First-principles data

half-Heusler VCoSn (space group F-43m) was studied in r2SCAN shifted to the HSE06 gap, where its n(0) equals 4.91, its high-frequency relative permittivity equals 24.1, its refractive index at a wavelength of 589 nm equals 7.07, its direct-transition absorption onset at α = 1 × 10⁴ cm⁻¹ equals 1.81 eV, its calculated offset of the absorption onset above the band gap equals 0.49 eV and its direct-transition absorption onset at α = 10 × 10⁴ cm⁻¹ equals 1.81 eV.